DFT results

a-InGaZnO4 at a low density of 4.75 g/cm³, O atom (bonded to 1 In and 2 Ga; 3.49 Å from the defect) at interstitial H (charge +1; as a hydroxyl; nearest metals Ga at 2.6 Å, In at 2.8 Å, Ga at 2.9 Å, Zn at 3.0 Å and Zn at 3.4 Å)
functional: r2SCAN
remark: such values missed their lab check; a learned potential made the glass
¹⁷O quadrupolar coupling constant C_Q: 4.86 MHz
asymmetry parameter η of the electric field gradient tensor: 0.02